Simulation summary

Task: estimate the r2SCAN+U, Reuss's bound at 300 K result for Ba3 Cr2 Mo1 O9 (space group P6₃/mmc).
Answer: r2SCAN+U Reuss bulk modulus BR at room temperature 132.2 GPa

Q: What does r2SCAN+U, Reuss's bound at 300 K give for Ag4 Co2 Mn1 Ni1 O8 (space group P2/m)?
A: The r2SCAN+U Reuss bulk modulus BR at room temperature is 144.8 GPa.

Q: What does r2SCAN+U, Reuss's bound at 300 K give for Al1 B2 O6 Ti1 (space group P2/c)?
A: The r2SCAN+U Reuss bulk modulus BR at room temperature is 192.7 GPa.

Task: estimate the r2SCAN+U, Reuss's bound at 300 K result for O9 Ti3 V2 (space group C2/c).
Answer: r2SCAN+U Reuss bulk modulus BR at room temperature 211.0 GPa

Q: What does r2SCAN+U, Reuss's bound at 300 K give for MoBO4 (space group I41/amd)?
A: The r2SCAN+U Reuss bulk modulus BR at room temperature is 239.1 GPa.

Q: What does r2SCAN+U, Reuss's bound at 300 K give for Ca1 Mn2 O3 (space group P3̄m1)?
A: The r2SCAN+U Reuss bulk modulus BR at room temperature is 136.5 GPa.

Q: What does r2SCAN+U, Reuss's bound at 300 K give for Co1 Mg15 O16 (space group R3̄m)?
A: The r2SCAN+U Reuss bulk modulus BR at room temperature is 159.2 GPa.

Q: What does r2SCAN+U, Reuss's bound at 300 K give for Cu1 K3 O2 (space group P4₁2₁2)?
A: The r2SCAN+U Reuss bulk modulus BR at room temperature is 29.4 GPa.

Q: What does r2SCAN+U, Reuss's bound at 300 K give for Ga1 O6 Sb1 Ti1 (space group P4₂nm)?
A: The r2SCAN+U Reuss bulk modulus BR at room temperature is 209.0 GPa.

Q: What does r2SCAN+U, Reuss's bound at 300 K give for Mg1 Mn1 O6 Ti2 (space group R3)?
A: The r2SCAN+U Reuss bulk modulus BR at room temperature is 166.2 GPa.

Q: What does r2SCAN+U, Reuss's bound at 300 K give for BaMnO3 (space group P63cm)?
A: The r2SCAN+U Reuss bulk modulus BR at room temperature is 73.2 GPa.

Task: estimate the r2SCAN+U, Reuss's bound at 300 K result for Mg1 Mn1 O2 (space group R3̄m).
Answer: r2SCAN+U Reuss bulk modulus BR at room temperature 153.7 GPa

Q: What does r2SCAN+U, Reuss's bound at 300 K give for Cd3 Mn1 O4 (space group I4/mmm)?
A: The r2SCAN+U Reuss bulk modulus BR at room temperature is 142.3 GPa.

Task: estimate the r2SCAN+U, Reuss's bound at 300 K result for Li2CrO3 (space group C2/m).
Answer: r2SCAN+U Reuss bulk modulus BR at room temperature 113.0 GPa

Task: estimate the r2SCAN+U, Reuss's bound at 300 K result for Er2 Mo2 O7 (space group P2₁).
Answer: r2SCAN+U Reuss bulk modulus BR at room temperature 149.4 GPa